Crystal  System  Theory  Remark  Effective correlation energy U [eV]
interstitial O in amorphous In-Ga oxide (In:Ga = 1:1)  at a site where it rests at charge 0 as a peroxide ion, with O bonded to Ga at 1.94 Å, In at 2.27 Å, and O bonded to Ga at 1.89 Å, Ga at 2.07 Å  hybrid DFT (HSE06)  a learned potential made the glass; not checked against measurements, and a related check on crystals missed; a single hole may be bound too weakly; one site in one model  -0.98